DFT results

compound	space group	system	functional	calculated band gap [eV]
(010)-oriented NbW2Mo3 surface	Cmmm	4.7 Å film	HISS	0.00
FeCoSn4	I422	(100) surface, 6.3 Å film	hybrid DFT (HSE06)	0.00